compound, symmetry, case, theory, formation energy [eV/atom], experiment
hexagonal Bi₃Pd₃Y, P6₃/mmc, -, r²SCAN+rVV10, -0.4, -
Mn2FeCuN, P4/mmm, -, DFT-r2SCAN, -0.2, -
tetragonal SnBiBa₃O₄, P4/nmm, -, DFT-r2SCAN, -2.2, -
tetragonal YMn₂Cm₂O₄NBr₂, P4̄m2, -, DFT-r2SCAN, -2.4, -
NiCoScF7, P21212, -, r²SCAN+U, -3.1, -
hexagonal Ru₃Co, P6̄m2, -, DFT-r2SCAN, 0.1, -
monoclinic GaFe₂Cs₃O₆, P2₁, -, DFT-r2SCAN, -1.8, -
tetragonal hafnium dinitride, I4/mcm, -, DFT-r2SCAN, -1.0, -
orthorhombic MnSr₂O₃, Pca2₁, -, r²SCANh, -2.6, -
CuAuO(SeO3), P-1, -, r²SCAN+rVV10, -0.6, -
FeTa2Te6, P4/mmm, -, r²SCAN+rVV10, 0.0, -
tetragonal Mn₄Ti₅, I4/mmm, no spin, DFT-r2SCAN, 0.0, -
hexagonal MoCu₂Te₅, P6̄m2, -, r²SCAN+rVV10, 0.0, -
orthorhombic Ca₂GaC₂N₅, Pmmn, -, DFT-r2SCAN, -0.7, -
Na2Sn2Se3, Cc, -, rev-vdW-DF2, -0.7, -
monoclinic V₂Ba₃O₇, P2₁/m, -, DFT-r2SCAN, -3.0, -
tetragonal AgPd₅Ni₃, I4mm, -, DFT-r2SCAN, 0.0, -
Cu2SiO3, P1, -, DFT-r2SCAN, -1.7, -
tetragonal SrPbSe₂O₈, I4̄, -, DFT-r2SCAN, -1.4, -
BiInNbTe5, P63mc, -, r²SCAN+rVV10, -0.3, -
trigonal scandium trifluoride, P3̄1c, -, DFT-r2SCAN, -4.2, ScF3 (Pm-3m): formation enthalpy = -389.4 kcal/mol (298 K)
tetragonal InY₃Li₄F₁₆, P4̄, -, DFT-r2SCAN, -3.8, -
triclinic Fe₂Bi₂Sr₃BaO₁₂, P1, -, r²SCAN+U, -2.2, -
tetragonal Ba₄Sc₂Cr₅HfGe₂VO₈, P4/mmm, -, DFT-r2SCAN, -2.2, -